Simulation summary

formula, symmetry, system, functional, remark, lattice thermal conductivity at 300 K with defect scattering from the mass difference only [W m-1 K-1]
4H-SiC, P63mc, "Mo on C's site, 4H polytype, hexagonal (h) C site, charge +2, Mo relaxed off the site, like an interstitial beside a vacancy, no free-carrier scattering, 1e20 defects/cm³, averaged over directions", PBEsol (partly with r2SCAN force constants) + T-matrix and Boltzmann transport, "the same calculation in r2SCAN missed its lab check on dopants that give free carriers; from a small supercell, whose images affect the defect strongly", 165